Calculated properties

Formula	Functional	Photon energy of the ZPL [eV]	Huang–Rhys parameter S	Δμz [D]
singly positively charged ClV defect in cubic SiC at a strain of (+0.8%, +0.8%, 0%)	PBE	0.9949	2.22	-2.50